First-principles data

We ran r²SCAN+rVV10 on a surface Pd atom (bonded to 9 Pd, and to O of the adsorbate; 0.1 Å above the adsorbate-free surface's top heavy atom) beside intact adsorbed iPrOH on pristine Pd(111) (0.95 nm⁻² coverage) and found that its length of the shortest palladium–palladium bond is 2.76 angstrom, its maximum Pd–Pd bond length is 2.80 angstrom and its bond length between surface Pd and adsorbate O is 2.30 angstrom.